Computed values

MACE-MPA-0 (machine-learned potential) run on cubic In1 Mg1 Rh2 (Fm-3m) finished: V/N = 16 Å³ per atom